DFT results

- LaTaGe (space group P4/nmm), (100) surface, 8.1 Å film: optB88-vdW (remark: doubtful: it includes the strain energy of another functional's geometry) γ_surf 1.62 J/m2
- Rb₂NaMnF₆ (space group I4/mmm, No. 139), (100) face, 11.7 Å film: PET-OMat-S (machine-learned potential) γ_surf 0.36 J/m2